[HSE12s] C₂H₁₂Ga₂N₂ (P2₁/c), at 1.5 GPa: calculated band gap E_g = 6.00 eV
[HSEsol] NiAs-type AuSn, +2% biaxial strain parallel to (0001): calculated band gap E_g = 0.00 eV [lab value: unstrained AuSn (B8_1, P63/mmc): band gap 0 eV (a metal, no gap)]
[DFT-PBEsol] InCuSnS₃ (Ama2): heat of formation = -0.41 eV atom⁻¹
[SevenNet-l3i5 (machine-learned potential)] NbNi₈ (I4/mmm): c44 = 87.20 GPa, Poisson's ratio (Hill) = 0.348, polycrystalline longitudinal elastic wave velocity v_l = 5.553 km s⁻¹, transverse elastic wave velocity in the polycrystal = 2.678 km s⁻¹, Debye temperature from elastic constants = 397.4 K
[PBEsol+DMFT] MoP₂ (Pa3̄): largest screened d-shell local moment in the paramagnetic phase = 2.006 Bohr magnetons, maximum short-time (τ = 0) d-shell moment = 2.550 Bohr magnetons
[DFT-HSE06] ScCuTe₂ (R3̄m): B_0 = 58 GPa
[HSE06+D3] ordered LuInSe₀.₅S₂.₅ (Cm): volume = 25.4 A^3/atom
[PET-OMat-S (machine-learned potential)] W₂MoGe₂Si₄ (Fmm2) (remark: without LO-TO splitting): highest phonon wavenumber at q = 0 (without LO–TO splitting) = 398 cm-1
[MACE-MPA-0 (machine-learned potential)] IrAgCu₂ (P2/m): B_0 = 161 GPa
[MACE-MPA-0 (machine-learned potential)] Fe₅Co₄Mn (P4/mmm) (remark: without LO-TO splitting): highest phonon wavenumber at q = 0 (without LO–TO splitting) = 253 cm-1
[PET-MAD-S 1.6 (machine-learned potential)] CsICl₆ (R3̄): B_0 = 10 GPa
[DFT-PBEsol] Yb₂PdPtSb₂ (P4̄m2): volume = 23.1 A^3/atom
[vdW-DF-cx] Ti3Sn (Cmcm), -4.5% biaxial strain in the (001) plane: density of states within about 0.2 eV of the Fermi energy = 0.927 states/eV per atom, strain energy = 61.26 meV/atom, direction-averaged in-plane stress σ_ip (positive for tension) = -13.57 GPa
[PET-MAD-S 1.6 (machine-learned potential)] InSbSTe2 (Cm): heat of formation = -0.03 eV atom⁻¹
[rVV10] Kr (P6₃/mmc), uniaxial [11̄00] strain of -1%: lowest zone-centre optic mode frequency (negative when imaginary) = 24.17 cm-1
[PET-OMat-S+D3(BJ) (machine-learned potential)] ordered Ga₂CS₀.₅Se₀.₅ (I4̄), in the unit cell of Al₄C₂SSe: B_0 = 123 GPa
[HSE06+D3(BJ)] BiAs₇O₁₂ (P1): calculated minimum vertical band gap = 3.646 eV
[DFT-HSE06] Hf₅Bi₄ (I4/m), -1.6% biaxial strain parallel to (001): volume = 25.6 A^3/atom
[DFT-PBEsol] SrMg₂P₂O₈ (R3m): volume = 11.0 A^3/atom
[DFT-PBEsol] Ca₂ZnSi (Fm3̄m): heat of formation = -0.35 eV atom⁻¹
[DFT-HSE06] ZnIn₃AsTe₄ (P1), P1 configuration, 44% heteroatomic pairs: heat of formation = -0.47 eV atom⁻¹
[DFT-PBEsol] Ga₅Al₂As₄Sb₃ (R3m): calculated band gap E_g = 0.00 eV
[DFT-HSE06] chalcopyrite ZnGeP2 (I-42d), +1% uniaxial strain along [110]: calculated minimum vertical band gap = 2.018 eV, strain energy = 0.846 meV/atom, uniaxial stress σ (positive in tension) = 1.361 GPa [lab value: unstrained ZnGeP2 (chalcopyrite, I-42d): smallest direct gap 2.37 eV (300 K, A transition, pseudodirect material)]
[DFT-HSE06] α′-Ag3In (Pm-3m), +2.4% uniaxial strain along [110]: density of states within about 0.2 eV of the Fermi energy = 0.241 states/eV per atom, Fermi-surface average of v_F = 14.50 10⁵ m/s